Computed values

Calculations on a (1 1 0)-oriented orthorhombic Rb2ZnSe2 surface (space group Ibam) with r²SCAN+rVV10 yield a surface formation energy of 0.30 J/m2. With DFT-r2SCAN, we obtain for tetragonal KIr2As2 (space group I4/mmm) a net spin moment of 0.00 μB per atom. Calculations on tetragonal Gd3Si6N11 (space group P4bm) with DFT-HSE06 yield a theoretical band gap Eg of 4.15 eV. Calculations on tetragonal BiZr2O2 (space group I4/mmm) with DFT-r2SCAN yield a bulk modulus B0 of 142 GPa.